| Crystal | Space group | Case | Theory | Result |
|---|---|---|---|---|
| (110)-oriented tetragonal Al4Pd5Ta surface | P4/mmm, #123 | 8.4 Å thick film | HSE06 | near-Fermi-level density of states (DOS, window half-width ≈ 0.2 eV) 0.392 states/eV per atom |
| (010)-oriented monoclinic ordered Ga0.25Al0.75P0.5Sb0.5 surface | Cm, #8 | 10.3 Å thick film | HSE06 | ionisation energy 5.58 eV |